Computed values

Crystal & Symmetry & Functional & Electronic heat capacity coefficient γel (SOC included) [mJ/(mol K²)] \\
\hline
TiTa2Nb2 & R-3m & PBEsol with the coupling to phonons, with spin-orbit coupling & 36.76 \\
Ru1 Ta2 W1 & Fm-3m & PBEsol with the coupling to phonons, with spin-orbit coupling & 2.48 \\
Se1 Ta2 Te2 & P21/m & PBEsol with the coupling to phonons, with spin-orbit coupling & 6.40 \\
aurostibite (gold diantimonide) & - & PBEsol with the coupling to phonons, with spin-orbit coupling & 3.96 \\
ZrNbPt6 & P4/mmm & PBEsol with the coupling to phonons, with spin-orbit coupling & 18.36 \\
Bi2 Re1 Zr6 & P-62m & PBEsol with the coupling to phonons, with spin-orbit coupling & 36.56 \\